{"compound": "Li₂NpTe₃", "space_group": "C2/m, no. 12", "method": "r²SCAN+rVV10", "electron mass 17° off the ab-plane normal [m0]": 4.7, "electron mass 17° off the a-axis [m0]": 5.9, "electron effective mass along the b axis [m0]": 9.1}
{"compound": "K₂MgO₆Se₂", "space_group": "R-3m, no. 166", "method": "r2SCAN meta-GGA", "electron effective mass in the ab plane [m0]": 1.8, "c-axis electron effective mass [m0]": 22}
{"compound": "CeK₃Np₂S₆", "space_group": "C2/m, no. 12", "method": "r²SCAN+rVV10", "electron effective mass along the b axis [m0]": 0.47, "a-axis electron effective mass [m0]": 0.47, "conduction-band effective mass normal to the (001) plane [m0]": 0.76}
{"compound": "LiFeBr4", "space_group": "I-4", "method": "r²SCAN+U+rVV10", "electron effective mass in the ab plane [m0]": 43, "c-axis electron effective mass [m0]": 17}
{"compound": "Ba₂KO₁₅P₅", "space_group": "Pc, no. 7", "method": "r2SCAN meta-GGA", "electron mass 11° off the ab-plane normal [m0]": 0.51, "electron effective mass along the b axis [m0]": 0.55, "electron mass 11° off the a-axis [m0]": 0.57}
{"compound": "F₈MnSb₂", "space_group": "C2/m, no. 12", "method": "r²SCAN+U+rVV10", "conduction-band effective mass normal to the (001) plane [m0]": 0.56, "a-axis electron effective mass [m0]": 1.8, "electron effective mass along the b axis [m0]": 2.0}
{"compound": "NaDyTe2", "space_group": "R-3m", "method": "r²SCAN+rVV10", "electron effective mass in the ab plane [m0]": 0.39, "c-axis electron effective mass [m0]": 0.62}
{"compound": "BrSb₂Se", "space_group": "R-3m, no. 166", "method": "r²SCAN+rVV10", "electron effective mass in the ab plane [m0]": 0.20, "c-axis electron effective mass [m0]": 0.60}
{"compound": "C₈H₈Br₂", "space_group": "P2₁/c, no. 14", "method": "r²SCAN+rVV10", "electron effective mass along a direction 17° from [10−1] [m0]": 0.44, "electron effective mass along the b axis [m0]": 0.89, "electron effective mass along a direction 6° from [101] [m0]": 13}
{"compound": "C₁₅H₁₃Br₄NO₄", "space_group": "P-1, no. 2", "method": "r²SCAN+rVV10", "electron effective mass along a direction 20° from [01−1] [m0]": 11, "electron effective mass along a direction 18° from [110] [m0]": 46}
{"compound": "Ca₆H₂O₁₉Si₆", "space_group": "P-1, no. 2", "method": "r2SCAN meta-GGA", "m_e* (3° from a*) [m0]": 0.51, "electron effective mass at 3° from the b axis [m0]": 0.53, "electron mass 5° off the ab-plane normal [m0]": 0.55}
{"compound": "FeO", "space_group": "C2/m", "method": "r²SCAN+U", "electron mass 3° off the c-axis [m0]": 0.35, "electron effective mass along the b axis [m0]": 0.36, "m_e* (3° from a*) [m0]": 0.37}
{"compound": "BrHg₂P", "space_group": "Pmma, no. 51", "method": "r²SCAN+rVV10", "electron effective mass along the b axis [m0]": 0.090, "c-axis electron effective mass [m0]": 0.36, "a-axis electron effective mass [m0]": 0.36}
{"compound": "Ba2PdH6", "space_group": "Cmce", "method": "r2SCAN meta-GGA", "c-axis electron effective mass [m0]": 0.37, "electron effective mass along the b axis [m0]": 0.53, "a-axis electron effective mass [m0]": 0.81}
{"compound": "Br₂Eu₂Se", "space_group": "P-3m1, no. 164", "method": "r²SCAN+rVV10", "electron effective mass in the ab plane [m0]": 0.40, "c-axis electron effective mass [m0]": 0.75}
{"compound": "Pb(SH)2", "space_group": "Pm", "method": "r2SCAN meta-GGA", "electron effective mass along the b axis [m0]": 0.18, "a-axis electron effective mass [m0]": 0.21, "conduction-band effective mass normal to the (001) plane [m0]": 0.76}
{"compound": "F₆PbTl₂Zn", "space_group": "R-3, no. 148", "method": "r2SCAN meta-GGA", "electron effective mass in the ab plane [m0]": 1.5, "c-axis electron effective mass [m0]": 0.51}
{"compound": "F₆RaSe", "space_group": "R-3m, no. 166", "method": "r2SCAN meta-GGA", "electron effective mass in the ab plane [m0]": 2.6, "c-axis electron effective mass [m0]": 1.4}
{"compound": "RbInAl2Br8", "space_group": "R-3", "method": "r²SCAN+rVV10", "electron effective mass in the ab plane [m0]": 0.46, "c-axis electron effective mass [m0]": 0.70}
{"compound": "CrMg₂O₆Sb", "space_group": "P2₁/m, no. 11", "method": "r²SCAN+U", "electron effective mass along a direction 6° from [10−1] [m0]": 0.61, "electron effective mass along a direction 9° from [101] [m0]": 0.76, "electron effective mass along the b axis [m0]": 0.85}
{"compound": "C₄Cl₃N₅S₃", "space_group": "P2₁/m, no. 11", "method": "r²SCAN+rVV10", "conduction-band effective mass along the [101] axis [m0]": 1.5, "electron effective mass along the b axis [m0]": 4.7}
{"compound": "K₂MgNp₂S₆", "space_group": "C2/m, no. 12", "method": "r²SCAN+rVV10", "a-axis electron effective mass [m0]": 2.6}
{"compound": "FeLi₂O₃", "space_group": "C2, no. 5", "method": "r²SCAN+U", "electron effective mass along the b axis [m0]": 7.4, "electron effective mass along a direction 4° from [101] [m0]": 8.6, "electron effective mass along a direction 4° from [10−1] [m0]": 14}
{"compound": "Ba2CaS3", "space_group": "P-3m1", "method": "r²SCAN+rVV10", "electron effective mass in the ab plane [m0]": 0.44, "c-axis electron effective mass [m0]": 0.45}